* P42/nmc tetragonal ZrO2 containing 12.5% tellurium on the metal sites, stress-free, one quasi-random Zr28Te4O64 cell: DFT (r2SCAN) (remark: not checked against measurements; the tetragonal cell has distorted in this method) shortest pseudocubic lattice parameter 5.147 Å, intermediate edge length of the pseudocubic cell 5.157 Å, longest pseudocubic lattice parameter 5.296 Å
* free pair of neutral krypton and rubidium atoms, lowest electronic state found: scalar-relativistic r2SCAN HOMO energy at 3.5 Å -2.36 eV, HOMO energy at 3.75 Å -2.39 eV
* an adlayer of N(CH3)2 on Si-terminated ZrSi2(021) (axes c < a < b), 0.92 nm² cell: r2SCAN+rVV10//rev-vdW-DF2 (remark: not checked against measurements) Ē_f per adsorbate (θ = 1.1 nm⁻², zero of energy: CH4(g), NH3(g), H2(g)) 0.63 eV, Ē_f per adsorbate (θ = 2.2 nm⁻², zero of energy: CH4(g), NH3(g), H2(g)) 1.04 eV, Ē_f per adsorbate (θ = 3.3 nm⁻², zero of energy: CH4(g), NH3(g), H2(g)) 1.21 eV, Ē_f per adsorbate (θ = 4.4 nm⁻², zero of energy: CH4(g), NH3(g), H2(g)) 1.36 eV, Ē_f per adsorbate (θ = 5.5 nm⁻², zero of energy: CH4(g), NH3(g), H2(g)) 1.56 eV
* AlN(0001) fully covered by NH2 and NH3 in a 3:1 ratio, one per top Al site, tetrakis(ethylmethylamido)hafnium adsorbed, 1.00 nm² cell: transition-state theory on optB88-vdW//r2SCAN+rVV10 (remark: not checked against measurements; crowded by its periodic images; the polar slab has an unscreened field) Arrhenius activation energy of molecular desorption at 250 °C 1.20 eV, log10 of the molecular desorption rate constant in s⁻¹ at 150 °C 5.5, log10 of the molecular desorption rate constant in s⁻¹ at 250 °C 8.3, log10 of the molecular desorption rate constant in s⁻¹ at 350 °C 10.1, log10 of the molecular desorption rate constant in s⁻¹ at 450 °C 11.4